DFT results

When Sn<sub>6</sub>GeAs<sub>7</sub> (space group R-3) is calculated with r2SCAN meta-GGA, the bulk modulus B<sub>0</sub> is 73 GPa. Experimentally, InSb (F-43m) has a bulk modulus of 46.6 GPa (293 K). When InSb (space group Pbam) is calculated with r2SCAN+rVV10, the bulk modulus B<sub>0</sub> is 28 GPa. When Cs5SnP3 (space group P21/c) is calculated with r2SCAN+rVV10, the bulk modulus B<sub>0</sub> is 19 GPa. When Ba2PI (space group R-3m) is calculated with r2SCAN+rVV10, the bulk modulus B<sub>0</sub> is 30 GPa. We ran r2SCAN+U on MgV<sub>3</sub>O<sub>6</sub> (space group P1) and found that its bulk modulus B<sub>0</sub> is 103 GPa. When Ba<sub>2</sub>BiAlSe<sub>5</sub> (space group Pnma) is calculated with r2SCAN meta-GGA, the bulk modulus B<sub>0</sub> is 29 GPa. When CuNi<sub>8</sub>F<sub>24</sub> (space group P1) is calculated with r2SCAN meta-GGA, the bulk modulus B<sub>0</sub> is 60 GPa. We ran r2SCAN meta-GGA on CdZn<sub>2</sub>WN<sub>4</sub> (space group Pmn2<sub>1</sub>) and found that its bulk modulus B<sub>0</sub> is 150 GPa. We ran r2SCAN meta-GGA on CaTa<sub>4</sub>O<sub>11</sub> (space group P6<sub>3</sub>22) and found that its bulk modulus B<sub>0</sub> is 189 GPa. We ran r2SCAN meta-GGA on ZnSi<sub>8</sub>S (space group R3m) and found that its bulk modulus B<sub>0</sub> is 89 GPa. When Mn<sub>16</sub>Ge<sub>3</sub>SbTe<sub>8</sub> (space group Cm) is calculated with r2SCAN meta-GGA, the bulk modulus B<sub>0</sub> is 18 GPa. We ran r2SCAN+rVV10 on Mg<sub>5</sub>Ag<sub>5</sub>Sb (space group P3m1) and found that its bulk modulus B<sub>0</sub> is 69 GPa. When LiCdZnInTe<sub>4</sub> (space group I-4) is calculated with r2SCAN meta-GGA, the bulk modulus B<sub>0</sub> is 35 GPa. We ran r2SCAN meta-GGA on Ti<sub>6</sub>O<sub>9</sub>(BO<sub>3</sub>)N (space group P-6) and found that its bulk modulus B<sub>0</sub> is 131 GPa. We ran r2SCAN meta-GGA on DyCuZnSi2 (space group I-4m2) and found that its bulk modulus B<sub>0</sub> is 111 GPa. When Sc<sub>3</sub>Mg<sub>7</sub>N<sub>2</sub> (space group P6<sub>3</sub>/mmc) is calculated with r2SCAN meta-GGA, the bulk modulus B<sub>0</sub> is 63 GPa. When TaW<sub>2</sub>B<sub>3</sub> (space group Cmcm) is calculated with r2SCAN+D4, the bulk modulus B<sub>0</sub> is 345 GPa. When Tc<sub>5</sub>Si<sub>3</sub> (space group P4/mmm) is calculated with r2SCAN meta-GGA, the bulk modulus B<sub>0</sub> is 277 GPa. Experiment gives GaAs (F-43m) a bulk modulus of 75.4 GPa (single crystal, 298 K, from single-crystal elastic constants). When zinc-blende GaAs is calculated with r2SCAN meta-GGA, the bulk modulus B<sub>0</sub> is 72 GPa. When Na<sub>6</sub>LiSc<sub>14</sub>As<sub>7</sub>S<sub>14</sub> (space group R3) is calculated with r2SCAN+rVV10, the bulk modulus B<sub>0</sub> is 62 GPa. We ran r2SCAN+rVV10 on RbGa<sub>3</sub>S<sub>5</sub> (space group P2<sub>1</sub>/c) and found that its bulk modulus B<sub>0</sub> is 24 GPa. When InSnS<sub>2</sub> (space group P4/mmm) is calculated with r2SCAN+rVV10, the bulk modulus B<sub>0</sub> is 64 GPa. When LaBi2 (space group Pnnm) is calculated with r2SCAN+rVV10, the bulk modulus B<sub>0</sub> is 54 GPa. When KTaSeS (space group P6<sub>3</sub>mc) is calculated with r2SCAN+rVV10, the bulk modulus B<sub>0</sub> is 77 GPa.